[HSEsol] Ca₅Pt₂ (space group P1̄, triclinic), Sc on the Ca site (Sc_Ca) (10-fold site), 1/20 substitution: DOS within ~0.4 eV of EF = 0.475 states/eV per atom
[HSEsol] CuPt₆W (space group P4/mmm, tetragonal), Au on the Cu site (Au_Cu), 1/4 substitution: DOS within ~0.4 eV of EF = 0.477 states/eV per atom
[DFT-PBEsol] BCo₂Fe (space group Pna2₁, orthorhombic): DOS within ~0.4 eV of EF = 0.968 states/eV per atom, spin polarization around the Fermi energy = -38.04 %, largest local spin magnetic moment μ_spin = 2.034 μ_B, ΔE_mix vs. Pnma Fe₃B and Pnma Co₃B = -6.260 meV/atom
[DFT-HSE06] RuSn₂ (space group I4/mcm, tetragonal), Cd on the Ru site (Cd_Ru), 1/8 substitution: DOS within ~0.4 eV of EF = 0.355 states/eV per atom
[r²SCAN+rVV10] CaPdSn (space group P31m, trigonal), Cu on the Pd site (Cu_Pd) (next to 6 Ca and 3 Sn), 1/9 substitution: DOS within ~0.4 eV of EF = 0.460 states/eV per atom
[r²SCAN+rVV10] Au₉Mg₂Mn (space group P4/mmm, tetragonal), neutral Mg-on-Au antisite defect (Mg_Au) (site 1 of 4), supercell of 24 atoms (remark: doubtful): DOS within ~0.4 eV of EF = 0.294 states/eV per atom
[DFT-PBEsol] Co21Ga2B6 (space group Fm-3m), Ni substituting for Co (next to 2 B), 1 in 21: DOS within ~0.4 eV of EF = 1.161 states/eV per atom, spin polarization around the Fermi energy = -38.54 %, total magnetic moment per cell = 18.69 μ_B, largest local spin magnetic moment μ_spin = 1.568 μ_B
[DFT-r2SCAN] Al₂C₃W₅ (space group R3̄m, rhombohedral), Re on the W site (Re_W) (site 3 of 3), 1/20 substitution (remark: doubtful: the cells may differ in a second way, such as a distortion that only some of them made, so their differences needn't come from the stated change): DOS within ~0.4 eV of EF = 0.550 states/eV per atom
[DFT-HSE06] Co2Pt2Ni7 (space group C2/m): DOS within ~0.4 eV of EF = 0.321 states/eV per atom, spin polarization around the Fermi energy = -35.85 %, largest local spin magnetic moment μ_spin = 2.111 μ_B
[MS-B86bl] CN₄Ti₈ (space group P4̄m2, tetragonal), W on the Ti site (W_Ti) (site 1 of 4), 1/16 substitution: DOS within ~0.4 eV of EF = 0.531 states/eV per atom
[DFT-PBEsol] Ba₆NNa₁₆ (space group Im3̄m, cubic), neutral Ba-on-Na antisite defect (Ba_Na) (6-fold site), supercell of 46 atoms: DOS within ~0.4 eV of EF = 0.819 states/eV per atom
[DFT-PBEsol] Al₅CoCu₂Ru₂ (space group P4mm, tetragonal), Ni on the Co site (Ni_Co), 1/4 substitution (remark: doubtful): DOS within ~0.4 eV of EF = 0.418 states/eV per atom, total magnetic moment per cell = 0.830 μ_B
[r²SCAN+SOC] MoPt9In2 (space group P4/mmm), Cu substituting for Pt (site 3 of 4), 1 in 18: DOS within ~0.4 eV of EF = 0.547 states/eV per atom
[DFT-PBEsol] Ag₂Cu (space group P3̄m1, trigonal), neutral Ag-on-Cu antisite defect (Ag_Cu) (12-fold site), supercell of 36 atoms: DOS within ~0.4 eV of EF = 0.277 states/eV per atom
[DFT-PBEsol] Hf4TiCN4 (space group I4/m): DOS within ~0.4 eV of EF = 0.307 states/eV per atom
[DFT (LDA)] AgS2 (space group Fmmm), Cu substituting for Ag, 1 in 10: DOS within ~0.4 eV of EF = 0.163 states/eV per atom
[DFT-PBEsol] CuNi₂Pt₂Ru₃ (space group I4mm, tetragonal): DOS within ~0.4 eV of EF = 1.434 states/eV per atom, Voigt–Reuss–Hill shear modulus = 120.8 GPa, E_VRH = 315.6 GPa, largest normal-mode wavenumber at the simulation cell's Brillouin-zone center = 236.9 cm-1, ΔE_mix vs. P4mm PtNiCu₂ and P4mm PtNiRu₂ = 111.9 meV/atom, isotropic Poisson ratio (VRH) = 0.306
[DFT (LDA)] C₅Y₄ (space group Pbam, orthorhombic), Ge on the C site (Ge_C) (site 3 of 3), 1/20 substitution: DOS within ~0.4 eV of EF = 0.332 states/eV per atom
[DFT-r2SCAN] La₃Pd₁₂Ti (space group P4/mmm, tetragonal), neutral vacant Pd site (Va_Pd) (site 5 of 5), supercell of 32 atoms: DOS within ~0.4 eV of EF = 0.270 states/eV per atom
[DFT-r2SCAN] Ru5Ir2Ni3 (space group P3m1), Mo substituting for Ru (site 5 of 5), 6.67% Mo: DOS within ~0.4 eV of EF = 0.971 states/eV per atom, spin polarization around the Fermi energy = -26.88 %, total magnetic moment per cell = 6.516 μ_B, largest local spin magnetic moment μ_spin = 0.806 μ_B
[DFT-r2SCAN] Mg₂SnTi (space group P4/mmm, tetragonal), In on the Mg site (In_Mg), 1/16 substitution: DOS within ~0.4 eV of EF = 0.596 states/eV per atom
[DFT-r2SCAN] Ti8Mn2Co5Rh (space group I4/mmm): DOS within ~0.4 eV of EF = 0.583 states/eV per atom, spin polarization around the Fermi energy = 49.75 %, largest local spin magnetic moment μ_spin = 1.381 μ_B
[r²SCAN+D3(BJ)] MoAl5 (space group C2/c), Sr substituting for Mo, 1 in 6: DOS within ~0.4 eV of EF = 0.287 states/eV per atom
[r²SCAN+rVV10] RuPt4NiGe4 (space group Amm2), neutral C interstitial, 30-atom cell: DOS within ~0.4 eV of EF = 0.434 states/eV per atom
[r²SCAN+D3(BJ)] AsBi₂La₄Te (space group P2/m, monoclinic): DOS within ~0.4 eV of EF = 0.338 states/eV per atom
[DFT-PBEsol] BaSiZn (space group P6₃/mmc, hexagonal): DOS within ~0.4 eV of EF = 0.437 states/eV per atom
[SG4] C₁₃Nb₇PTa₇V₇ (space group R3, rhombohedral): DOS within ~0.4 eV of EF = 0.485 states/eV per atom
[r²SCAN+rVV10+SOC] cubic niobium-tin: DOS within ~0.4 eV of EF = 1.099 states/eV per atom
[DFT-HSE06] As₄Rh₆Sr (space group P6̄m2, hexagonal), neutral C interstitial (Cᵢ), supercell of 33 atoms: DOS within ~0.4 eV of EF = 0.353 states/eV per atom
[HISS] As₂Hf₆Pd (space group P31m, trigonal): DOS within ~0.4 eV of EF = 0.422 states/eV per atom
[DFT-HSE06] Al₃Ru₈Ti₅ (space group P2/m, monoclinic): DOS within ~0.4 eV of EF = 0.282 states/eV per atom
[HISS] Cu₈In₃Mg (space group Cm, monoclinic), Cd on the In site (Cd_In) (next to 12 Cu, 1 In and 3 Mg), 1/9 substitution: DOS within ~0.4 eV of EF = 0.294 states/eV per atom